{"formula": "α-gallium(III) nitride", "case": "Ga-on-N antisite (GaN), charge 0, spin 1, about C3v symmetry, nucleus: Ga with 4 N at 1.93 to 1.96 Å, 4.98 Å from the atom with the most spin, mean of 6 alike", "xc": "HSE06", "remark": "the isotropic part lacks core polarization", "smallest-magnitude principal value of the ⁶⁹Ga hyperfine tensor [MHz]": 21.5, "⁶⁹Ga principal hyperfine coupling constant (second largest in magnitude) [MHz]": 21.9, "⁶⁹Ga A-tensor eigenvalue of largest magnitude [MHz]": 27.3}
{"formula": "monoclinic gallia", "case": "vacancy on the Ga sublattice (VGa), charge +2, spin 3/2, on the Ga site with 4 O at a mean 1.84 Å, about C1 symmetry, nucleus: Ga with 4 O at 1.83 to 1.87 Å, 6.17 Å from the atom with the most spin, mean of 2 alike", "xc": "HSE06", "remark": "a lower, rearranged state exists; the state is in doubt; the ground state is unsure; the isotropic part lacks core polarization", "smallest-magnitude principal value of the ⁶⁹Ga hyperfine tensor [MHz]": -15.3, "⁶⁹Ga principal hyperfine coupling constant (second largest in magnitude) [MHz]": -16.2, "⁶⁹Ga A-tensor eigenvalue of largest magnitude [MHz]": -16.3}